the reactant complex of the gas-phase reaction Si(CH3)3(NHSi(CH3)3) + Si(NH2)(OSiH3)3 → Si(CH3)3(NH2) + Si(CH3)3(NHSi(OSiH3)3), singlet; second reactant: a molecular model of an amino group on oxide; surface modeled: silicon oxynitride
functional: PBE0-D3(BJ)//ωB97X-D3(BJ)
remark: not checked against measurements
enthalpy at 298 K with respect to the infinitely separated reactants: -35.9 kJ/mol